{"compound": "silver tricyanomethanide", "space_group": "C2/c, monoclinic", "method": "r2SCAN+rVV10", "density [g cm⁻³]": 2.93, "E_hull (compound itself excluded from the hull) [meV atom⁻¹]": 554, "energy of cohesion [eV/atom]": 5.51}
{"compound": "Fe1 Ru1 Si2", "space_group": "Fm-3m, cubic", "method": "PBE", "density [g cm⁻³]": 7.55, "E_hull (compound itself excluded from the hull) [meV atom⁻¹]": 72, "energy of cohesion [eV/atom]": 5.70, "D(E_F) [per eV per atom]": 0.13}
{"compound": "Cd1 Hg4 O5", "space_group": "Ama2, orthorhombic", "method": "r2SCAN+rVV10", "density [g cm⁻³]": 10.63, "E_hull (compound itself excluded from the hull) [meV atom⁻¹]": 19, "energy of cohesion [eV/atom]": 2.46}
{"compound": "Li3BeF5", "space_group": "P4/nmm", "method": "r2SCAN", "density [g cm⁻³]": 2.52, "energy of cohesion [eV/atom]": 4.70}
{"compound": "Rb1 Se2 Y1", "space_group": "P6_3/mmc, hexagonal", "method": "r2SCAN+rVV10", "density [g cm⁻³]": 4.57, "E_hull (compound itself excluded from the hull) [meV atom⁻¹]": -171, "energy of cohesion [eV/atom]": 4.68}
{"compound": "O6 Ti1 U2", "space_group": "C2/c, monoclinic", "method": "r2SCAN", "density [g cm⁻³]": 9.05, "E_hull (compound itself excluded from the hull) [meV atom⁻¹]": 13, "energy of cohesion [eV/atom]": 7.18}
{"compound": "rhombohedral chromium sesquisulfide", "experimental value": "density = 3.92 g/cm³ (rhombohedral, theoretical density); Cr2S3 (phase not stated): cohesive energy = 4.05 eV per atom (heats of formation)", "method": "r2SCAN", "density [g cm⁻³]": 3.86, "E_hull (compound itself excluded from the hull) [meV atom⁻¹]": -55, "energy of cohesion [eV/atom]": 4.21}
{"compound": "F2 La1 Lu1 O2", "space_group": "R-3m, rhombohedral", "method": "PBE", "density [g cm⁻³]": 7.35, "E_hull (compound itself excluded from the hull) [meV atom⁻¹]": 91, "energy of cohesion [eV/atom]": 6.56}